First-principles data

indium monosulfide, two-dimensional crystal, bilayer, parallel stacking, S over In by r2SCAN+rVV10 -> ionization potential 6.37 eV
BiSbSTe<sub>2</sub>, two-dimensional crystal by PBE+D3 (remark: doubtful) -> CBM depth below vacuum 4.28 eV
GaAlAsP (space group No. 160), (4,4) superlattice by PET-MAD-S 1.6 (machine-learned potential) -> average volume per atom 21.6 Å³ per atom
Cs2Sn2IBrCl4 (space group P4/mmm), 2 + 2 superlattice by DFT-PBE -> average volume per atom 39.1 Å³ per atom